Task: estimate the HSE06+D3(BJ) result for InPS in C2/m, No. 12.
Answer: computed smallest direct gap 1.859 eV and hole mass (harmonic mean over directions) 0.934 m_e

Q: What does HSE06 give for Al2ZnW in Pmm2, No. 25?
A: The density of states within about 0.2 eV of the Fermi level is 0.297 states/eV per atom and the mean Fermi velocity is 6.843 10⁵ m/s.

Q: What does rev-vdW-DF2 give for Y2Pt3PdSn2 in P3m1 (on the lattice of Y2Pt3PdGa2)?
A: The density of states within about 0.2 eV of the Fermi level is 0.424 states/eV per atom.

Task: estimate the PBEsol result for Pb2BO3Br in P321, No. 150.
Answer: elastic constant C13 15.23 GPa, elastic constant C33 37.22 GPa, elastic constant C44 13.22 GPa, Poisson's ratio (Hill average) 0.300, longitudinal speed of sound in a polycrystal 2.865 km/s and transverse speed of sound in a polycrystal 1.531 km/s

Task: estimate the PBEsol result for HgCaBaP2 in P1, No. 1 (P1 order with 50% unlike pairs).
Answer: energy relative to the Cmc21 order 90.22 meV/atom

Q: What does vdW-DF2 give for ZnHg2SnTe4 in R3m, No. 160?
A: The formation energy is -0.1 eV/atom.

Task: estimate the PBEsol result for MoTiN in I41md, No. 109 (-1% uniaxial strain along [110]).
Answer: volume 12 Å³/atom

Task: estimate the HSE06 result for monoclinic barium bismuthate in C2/m, No. 12.
Answer: shortest distance from O to its first shell of neighbours 2.108 Å and longest distance from O to its first shell of neighbours 2.312 Å

Q: What does GAM give for ordered Si2.5Ge1.5C in R3m, No. 160 (remark: doubtful: it includes the strain energy of another functional's geometry)?
A: The formation energy is 0.5 eV/atom.

Task: estimate the rev-vdW-DF2 result for Sn3VSe8 in P2/m, No. 10.
Answer: density of states within about 0.4 eV of the Fermi level 0.465 states/eV per atom, spin polarisation near the Fermi level 33.34 % and largest spin moment on one atom 0.894 μB

Task: estimate the PBEsol result for Cu in Im-3m.
Answer: density of states within about 0.2 eV of the Fermi level 0.307 states/eV per atom, mean Fermi velocity 10.87 10⁵ m/s and energy relative to the fcc structure 33.85 meV/atom

Task: estimate the LDA result for CsRuO3 in R-3m (remark: doubtful: it includes the strain energy of another functional's geometry).
Answer: formation energy -1.6 eV/atom

Q: What does CHGNet 0.3.0 (machine-learned potential) give for GaYAg2GeO6 in C2, No. 5?
A: The volume is 15 Å³/atom.

Q: What does optB88-vdW give for wurtzite LiBr in P63mc?
A: The hole mass (harmonic mean over directions) is 1.148 m_e.

Q: What does HSE06 give for Zn2PdAgTi8 in I4/mmm, No. 139 (-1% uniaxial strain along [001])?
A: The density of states within about 0.4 eV of the Fermi level is 0.428 states/eV per atom.

Task: estimate the DD-RSH-CAM result for GaVO4 in Cmmm.
Answer: computed smallest direct gap 2.446 eV

Q: What does PET-OMat-S (machine-learned potential) give for Al4NiCo5Mo2 in I4/mmm, No. 139?
A: The lowest optical phonon at the zone centre (negative if imaginary) is 136.3 cm⁻¹.

Q: What does r²SCAN+D3(BJ) give for 3R-niobium disulfide in R3m, No. 160?
A: The reflectance at 589 nm is 25.64 %, the refractive index at 589 nm is 3.022, the extinction coefficient at 589 nm is 0.285, the refractive index at 193 nm is 1.974 and the extinction coefficient at 193 nm is 2.160.

Q: What does MACE-MPA-0 (machine-learned potential) give for Sc5LuSe4Te4 in P-1, No. 2?
A: The bulk modulus is 41 GPa.

Task: estimate the MACE-MPA-0 (machine-learned potential) result for Al2Au2Sn in P3m1.
Answer: lowest optical phonon at the zone centre (negative if imaginary) 63.76 cm⁻¹

Task: estimate the PBEsol result for Ni12Rh3Ir in Imm2, No. 44.
Answer: volume 13 Å³/atom

Task: estimate the BEEF-vdW result for SnTi3 in Cmcm, No. 63 (+3.38% shear strain between [100] and [010]).
Answer: density of states within about 0.2 eV of the Fermi level 1.040 states/eV per atom

Task: estimate the MACE-MPA-0 (machine-learned potential) result for ZrCa5BaO8 in Immm, No. 71.
Answer: lowest optical phonon at the zone centre (negative if imaginary) 44.13 cm⁻¹

Q: What does rev-vdW-DF2 give for Mo2V2SeTe7 in P3m1, No. 156 (on the lattice of W2Mo2SeTe7)?
A: The mean distance to the nearest neighbour is 2.684 Å and the mean distance from the V site to its 6 nearest neighbours is 2.690 Å.

Task: estimate the MACE-MPA-0 (machine-learned potential) result for RuCaSrBaO6 in F-43m, No. 216 (remark: not the ground state).
Answer: volume 15 Å³/atom

Task: estimate the MS-B86bl result for La2NiCuSi4 in Amm2 (remark: doubtful: it includes the strain energy of another functional's geometry).
Answer: formation energy -0.7 eV/atom

Q: What does LDA give for Zn7S5Se2 in C2/m, No. 12?
A: The density of states within about 0.4 eV of the Fermi level is 0.238 states/eV per atom.

Task: estimate the HSE06 result for ZnIn2Se4 (zinc indium selenide) in P-42m, No. 111 (remark: without LO-TO splitting).
Answer: highest zone-center phonon frequency 216 cm-1

Q: What does HSE06 give for PbCoIrMn in F-43m, No. 216?
A: The density of states within about 0.2 eV of the Fermi level is 0.361 states/eV per atom, the spin polarisation near the Fermi level is -2.50 %, the shear modulus (Hill average) is 52.32 GPa, the Young's modulus (Hill average) is 139.2 GPa, the elastic constant C11 is 172.0 GPa and the elastic constant C12 is 118.6 GPa.

Q: What does HSE06 give for CuPd6 in C2/m, No. 12?
A: The density of states within about 0.2 eV of the Fermi level is 0.704 states/eV per atom.

Q: What does r2SCAN give for Ta3NaRb2Se9 in P-3m1, No. 164?
A: The volume is 26 Å³/atom.

Task: estimate the PBEsol result for Al2PtTi6 in P-62m, No. 189.
Answer: formation energy -0.4 eV/atom